formula	space group	functional	remark	magnetic moment per atom [μ_B/atom]
monoclinic NaNbB2O6	#4	DFT (r2SCAN)	-	0.00
rhombohedral RbLiTl2O4	#160	DFT (r2SCAN)	-	0.00
monoclinic InSbO4	#13	DFT (r2SCAN)	-	0.00
trigonal PbHg2Zr4N3	#164	DFT (r2SCAN)	-	0.00
rhombohedral CsNi4S4	#166	DFT (PBE)	-	0.00
cubic AcPtSb	#216	DFT (r2SCAN)	-	0.00
tetragonal RaPdZn	#129	DFT (r2SCAN)	-	0.00
antifluorite Be2B	-	DFT (r2SCAN)	-	0.00
C15 Laves phase BaPt2	-	DFT (r2SCAN)	-	0.00
monoclinic K2CdThO4	#10	DFT (r2SCAN)	-	0.00
rhombohedral Al2SeS	#160	optB88-vdW	-	0.00
TlSn2As2	R-3m	r2SCAN+rVV10	-	0.00
Cs2AgSbCl6 double perovskite	Fm-3m	r2SCAN+rVV10	-	0.00
orthorhombic BaCu2S2	-	DFT (r2SCAN)	-	0.00
tetragonal BaCa2Ti2H14	#139	DFT (r2SCAN)	-	0.00
L10 PtZn	P4/mmm	DFT (PBE)	-	0.00
HfSnS3	Pnma	r2SCAN+rVV10	-	0.00
rhombohedral Er4Pt3	#166	DFT (r2SCAN)	4f moments left out	0.00
tetragonal ThSnBr6	#84	r2SCAN+rVV10	-	0.00
hexagonal HfBe2	#191	DFT (r2SCAN)	-	0.00
1T-TaS2	-	rev-vdW-DF2	-	0.00
xenotime-type ScPO4	-	DFT (r2SCAN)	-	0.00
rhombohedral MgCl2	#166	HSE06+D3	-	0.00
trigonal Th3BS	#156	r2SCAN+rVV10	-	0.25
rhombohedral CuSc2PTe2	#160	r2SCAN+rVV10	-	0.00
tetragonal MgGa	#88	DFT (r2SCAN)	-	0.00
LaIr	Cmcm	DFT (PBE)	-	0.00
LaZrRh2	Pm-3m	r2SCAN+rVV10	-	0.00
tetragonal Th2N2Te	#139	hybrid DFT (HSE06)	-	0.00
tetragonal LiScC	#129	DFT (r2SCAN)	-	0.00
monoclinic PdSO4	#15	DFT (r2SCAN)	-	0.00
chalcopyrite CuBTe2	-	r2SCAN+rVV10	-	0.00